orthorhombic KH₂MnPO₅(100) [Pmn2₁, No. 31], 11.3 Å slab by DFT-r2SCAN (remark: not the ground state) → IP 4.6 eV